Simulation summary

At the DFT-r2SCAN level, Ge at a Σ = 13 (510)[001] symmetric tilt GB in body-centred cubic Mo (lowest-energy site, one solute atom per 0.76 nm²) shows a minimum Ge-Mo distance from the solute of 2.54 Å, a Bader charge of the Ge solute of -0.65 e and a germanium solute atomic volume from Voronoi analysis of 15.7 Å^3.